DFT results

Formula	Symmetry	Method	Remark	Frequency of the highest phonon mode [cm⁻¹]
BaInCr2O8	P-3	r²SCAN+U	has imaginary modes; may be too low, without LO-TO splitting	974